Simulation summary

PET-OMAD-S+D3(BJ) (machine-learned potential) run on In₄Al₂B₂Sb₃As₅ [P1, no. 1] finished: compression modulus = 65 GPa
PET-MAD-S 1.6 (machine-learned potential) run on ScTiIr4 [F-43m] finished: compression modulus = 242 GPa